Compound  Space group  Case  Method  Result
ZnAu2MgSr2  Ibam, no. 72  197Au Mössbauer effect  DFT-r2SCAN  quadrupole splitting (Au) 0.67 mm/s; field gradient Vzz (Au) 6.24 ×10²¹ V/m²; field gradient's asymmetry (Au) 0.34
Al2AuSc  Cmcm, no. 63  197Au Mössbauer effect  DFT-r2SCAN  quadrupole splitting (Au) 1.46 mm/s; field gradient Vzz (Au) 13.6 ×10²¹ V/m²; field gradient's asymmetry (Au) 0.22
C14H26AuF6N10Ni2O4P  P-1, no. 2  197Au Mössbauer effect  r2SCAN+rVV10  quadrupole splitting (Au) 5.67 mm/s; field gradient Vzz (Au) 53.4 ×10²¹ V/m²; field gradient's asymmetry (Au) 0.06
IrSc3O  Cmcm, no. 63  193Ir Mössbauer effect  DFT-r2SCAN  quadrupole splitting (Ir) 3.24 mm/s; field gradient Vzz (Ir) 19.9 ×10²¹ V/m²; field gradient's asymmetry (Ir) 0.59
Ni2Pt8Au  C2/m  197Au Mössbauer spectrum  DFT-r2SCAN  quadrupole splitting (Au) 0.34 mm/s; field gradient Vzz (Au) 2.97 ×10²¹ V/m²; field gradient's asymmetry (Au) 0.64
Zn6IrNi2  P-3m1, no. 164  193Ir Mössbauer effect  DFT-r2SCAN  quadrupole splitting (Ir) -0.83 mm/s; field gradient Vzz (Ir) -5.40 ×10²¹ V/m²; field gradient's asymmetry (Ir) 0.00
BaAuVTe3  P21/m  197Au Mössbauer spectrum  r2SCAN+rVV10  quadrupole splitting (Au) -1.70 mm/s; field gradient Vzz (Au) -15.8 ×10²¹ V/m²; field gradient's asymmetry (Au) 0.31
In2Cu2PtIrTi2  P-4m2, no. 115  193Ir Mössbauer effect  DFT-r2SCAN  quadrupole splitting (Ir) 0.17 mm/s; field gradient Vzz (Ir) 1.09 ×10²¹ V/m²; field gradient's asymmetry (Ir) 0.00
Au3CsS2  P-3m1, no. 164  197Au Mössbauer effect  r2SCAN+rVV10  quadrupole splitting (Au) -5.00 mm/s; field gradient Vzz (Au) -47.0 ×10²¹ V/m²; field gradient's asymmetry (Au) 0.14
IrY2Si2  C2/m, no. 12  193Ir Mössbauer effect  DFT-r2SCAN  quadrupole splitting (Ir) 2.28 mm/s; field gradient Vzz (Ir) 13.3 ×10²¹ V/m²; field gradient's asymmetry (Ir) 0.82
IrMo2V5  I4/mmm, no. 139  193Ir Mössbauer effect  DFT-r2SCAN  quadrupole splitting (Ir) -0.06 mm/s; field gradient Vzz (Ir) -0.36 ×10²¹ V/m²; field gradient's asymmetry (Ir) 0.00
AuPt4Mg5  P4/mmm, no. 123  197Au Mössbauer effect  DFT-r2SCAN  quadrupole splitting (Au) 1.07 mm/s; field gradient Vzz (Au) 10.1 ×10²¹ V/m²; field gradient's asymmetry (Au) 0.00
Ir2InB2  I4/mmm  193Ir Mössbauer spectrum  DFT-r2SCAN  quadrupole splitting (Ir) -0.77 mm/s; field gradient Vzz (Ir) -4.98 ×10²¹ V/m²; field gradient's asymmetry (Ir) 0.00
Cu8Ir  I4/mmm, no. 139  193Ir Mössbauer effect  DFT-r2SCAN  quadrupole splitting (Ir) 0.56 mm/s; field gradient Vzz (Ir) 3.65 ×10²¹ V/m²; field gradient's asymmetry (Ir) 0.00
Au2Ru3Y8  Cmmm, no. 65  197Au Mössbauer effect  DFT-r2SCAN  quadrupole splitting (Au) -0.68 mm/s; field gradient Vzz (Au) -6.19 ×10²¹ V/m²; field gradient's asymmetry (Au) 0.50
RhAuCl4  C2/c, no. 15  197Au Mössbauer effect  r2SCAN+rVV10  quadrupole splitting (Au) -4.05 mm/s; field gradient Vzz (Au) -38.2 ×10²¹ V/m²; field gradient's asymmetry (Au) 0.06
AuPt4Ni5  P4/mmm, no. 123  197Au Mössbauer effect  DFT-r2SCAN  quadrupole splitting (Au) 0.72 mm/s; field gradient Vzz (Au) 6.83 ×10²¹ V/m²; field gradient's asymmetry (Au) 0.00
PtIrCaGe2  I-4m2, no. 119  193Ir Mössbauer effect  DFT-r2SCAN  quadrupole splitting (Ir) -1.36 mm/s; field gradient Vzz (Ir) -8.80 ×10²¹ V/m²; field gradient's asymmetry (Ir) 0.00
AuPtLaCa  Amm2, no. 38  197Au Mössbauer effect  DFT-r2SCAN  quadrupole splitting (Au) -0.96 mm/s; field gradient Vzz (Au) -8.55 ×10²¹ V/m²; field gradient's asymmetry (Au) 0.57
ZrRhPtAu  Pmmm  197Au Mössbauer spectrum  DFT-r2SCAN  quadrupole splitting (Au) -0.85 mm/s; field gradient Vzz (Au) -7.84 ×10²¹ V/m²; field gradient's asymmetry (Au) 0.34
IrNi2Ti3  Cmmm, no. 65  193Ir Mössbauer effect  DFT-r2SCAN  quadrupole splitting (Ir) -1.87 mm/s; field gradient Vzz (Ir) -11.2 ×10²¹ V/m²; field gradient's asymmetry (Ir) 0.70
GaAuHf4N2  P-6m2, no. 187  197Au Mössbauer effect  DFT-r2SCAN  quadrupole splitting (Au) -5.66 mm/s; field gradient Vzz (Au) -53.4 ×10²¹ V/m²; field gradient's asymmetry (Au) 0.00
AlAuCu  C2/m, no. 12  197Au Mössbauer effect  DFT-r2SCAN  quadrupole splitting (Au) 1.53 mm/s; field gradient Vzz (Au) 13.6 ×10²¹ V/m²; field gradient's asymmetry (Au) 0.62
IrHg2Li2O6  C2/m, no. 12  193Ir Mössbauer effect  DFT-r2SCAN  quadrupole splitting (Ir) 4.43 mm/s; field gradient Vzz (Ir) 28.2 ×10²¹ V/m²; field gradient's asymmetry (Ir) 0.34
IrY3Ba  P21/m, no. 11  193Ir Mössbauer effect  DFT-r2SCAN  quadrupole splitting (Ir) -3.80 mm/s; field gradient Vzz (Ir) -23.9 ×10²¹ V/m²; field gradient's asymmetry (Ir) 0.42
Al5Ir  I4/mcm, no. 140  193Ir Mössbauer effect  DFT-r2SCAN  quadrupole splitting (Ir) 0.74 mm/s; field gradient Vzz (Ir) 4.81 ×10²¹ V/m²; field gradient's asymmetry (Ir) 0.00
AuPd4La  Cmmm, no. 65  197Au Mössbauer effect  DFT-r2SCAN  quadrupole splitting (Au) -3.20 mm/s; field gradient Vzz (Au) -27.3 ×10²¹ V/m²; field gradient's asymmetry (Au) 0.81
Au4Pd4Ti  I4/mmm, no. 139  197Au Mössbauer effect  DFT-r2SCAN  quadrupole splitting (Au) 0.81 mm/s; field gradient Vzz (Au) 7.39 ×10²¹ V/m²; field gradient's asymmetry (Au) 0.44
IrLiCs2Cl6  P-3m1, no. 164  193Ir Mössbauer effect  r2SCAN+rVV10  quadrupole splitting (Ir) 0.08 mm/s; field gradient Vzz (Ir) 0.54 ×10²¹ V/m²; field gradient's asymmetry (Ir) 0.00
AuCd2Na3O6  C2/m, no. 12  197Au Mössbauer effect  DFT-r2SCAN  quadrupole splitting (Au) -0.27 mm/s; field gradient Vzz (Au) -2.58 ×10²¹ V/m²; field gradient's asymmetry (Au) 0.06
IrHf2  Fd-3m, no. 227  193Ir Mössbauer effect  DFT-r2SCAN  quadrupole splitting (Ir) 4.29 mm/s; field gradient Vzz (Ir) 27.8 ×10²¹ V/m²; field gradient's asymmetry (Ir) 0.00
SnPd2IrSc4  R-3m, no. 166  193Ir Mössbauer effect  DFT-r2SCAN  quadrupole splitting (Ir) 1.19 mm/s; field gradient Vzz (Ir) 7.73 ×10²¹ V/m²; field gradient's asymmetry (Ir) 0.00